DFT-PBEsol predicts that Ta2MoGe2Si4 (C222) has an enthalpy of formation of -0.46 eV atom⁻¹.
DFT-PBEsol predicts that tetragonal Cu2DySi2 (I4/mmm) has an enthalpy of formation of -0.64 eV atom⁻¹.
DFT-HSE06 predicts that trigonal ZrCaTeO6 (P312) has an enthalpy of formation of -2.44 eV atom⁻¹.
r2SCAN+D3(BJ) gives HfZr2NbTe8 (P2/m) an enthalpy of formation of -0.88 eV atom⁻¹.
DFT-r2SCAN predicts that monoclinic Ti3HfSe8 (C2/m) has an enthalpy of formation of -1.23 eV atom⁻¹.
DFT-PBEsol gives monoclinic AuInSc2Se4 (P2/m) an enthalpy of formation of -0.97 eV atom⁻¹.
DFT-PBEsol gives tetragonal Hf2Ca3Se7 (I4/mmm) an enthalpy of formation of -1.39 eV atom⁻¹.
DFT-r2SCAN predicts that cubic CuSc3 (Pm-3m) has an enthalpy of formation of 0.06 eV atom⁻¹.
DFT-HSE06 gives monoclinic Pb5Cd3O8 (Cm) an enthalpy of formation of -0.97 eV atom⁻¹.
PET-MAD-S 1.6 (machine-learned potential) gives tetragonal NbHf4C4 (I4/m) an enthalpy of formation of -0.97 eV atom⁻¹.
SevenNet-0 (machine-learned potential) gives monoclinic InAlW2S8 (C2/m) (C2/m site ordering, fraction of unlike pairs = 0%) an enthalpy of formation of -0.55 eV atom⁻¹.
PET-OMat-S+D3(BJ) (machine-learned potential) predicts that trigonal Al2ZnS4 (P-3m1) has an enthalpy of formation of -0.99 eV atom⁻¹.
DFT-HSE06 predicts that orthorhombic Ge5Si4C (Imm2) (remark: doubtful: it includes the strain energy of another functional's geometry) has an enthalpy of formation of 0.25 eV atom⁻¹.
DFT-r2SCAN predicts that orthorhombic SnAu2SrBa (Imm2) (Imm2 site ordering, fraction of unlike pairs = 47%) has an enthalpy of formation of -0.80 eV atom⁻¹.
DFT-PBEsol predicts that Y3Sc2InN6 (Pmm2) has an enthalpy of formation of -1.57 eV atom⁻¹.
optB88-vdW gives tetragonal SnCuAg2Se4 (I-4) (remark: doubtful: it includes the strain energy of another functional's geometry) an enthalpy of formation of -0.15 eV atom⁻¹.
DFT-HSE06 gives rhombohedral Sc2CS (R-3m) (remark: doubtful: it includes the strain energy of another functional's geometry) an enthalpy of formation of -1.52 eV atom⁻¹.
DFT-r2SCAN gives cubic Cu3Ta (Fm-3m) an enthalpy of formation of 0.11 eV atom⁻¹.
DFT-r2SCAN gives Mg5Zr3 (I4/mmm) an enthalpy of formation of 0.09 eV atom⁻¹.
PET-MAD-S 1.6 (machine-learned potential) predicts that cubic Rh12V3Nb (Im-3m) has an enthalpy of formation of -0.45 eV atom⁻¹.
DFT-r2SCAN predicts that W2HfS5Te (P3m1) (remark: doubtful: it includes the strain energy of another functional's geometry) has an enthalpy of formation of -0.91 eV atom⁻¹.
DFT-HSE06 predicts that SnMo2S4Te2 (Cm) (remark: doubtful: it includes the strain energy of another functional's geometry) has an enthalpy of formation of -0.48 eV atom⁻¹.
DFT-r2SCAN gives Ti4WCo (Cmmm) an enthalpy of formation of -0.03 eV atom⁻¹.
rev-vdW-DF2 predicts that Ge2Si3C7 (Amm2) has an enthalpy of formation of 0.95 eV atom⁻¹.
vdW-DF2 predicts that trigonal Mo3ZrSe2Te6 (P3m1) has an enthalpy of formation of -0.37 eV atom⁻¹.
DFT (LDA) predicts that triclinic GaSH (P1) (remark: doubtful: it includes the strain energy of another functional's geometry) has an enthalpy of formation of -0.48 eV atom⁻¹.
DFT-r2SCAN predicts that InGaPSb (P-4m2) has an enthalpy of formation of -0.25 eV atom⁻¹.
DFT-HSE06 predicts that Ti3Ir2NiIn2Si (Ama2) (remark: doubtful: it includes the strain energy of another functional's geometry) has an enthalpy of formation of -0.69 eV atom⁻¹.
DFT-r2SCAN gives orthorhombic Al2Cr3B2 (Cmmm) (remark: not the ground state) an enthalpy of formation of -0.30 eV atom⁻¹.
vdW-DF gives trigonal Hg3PbSSe3 (P3m1) an enthalpy of formation of -0.33 eV atom⁻¹.
TM gives tetragonal FeZn3S4 (I-42m) (remark: doubtful: it includes the strain energy of another functional's geometry) an enthalpy of formation of -0.59 eV atom⁻¹.
SevenNet-l3i5+D3(BJ) (machine-learned potential) predicts that monoclinic InYN2 (C2/m) has an enthalpy of formation of -0.88 eV atom⁻¹.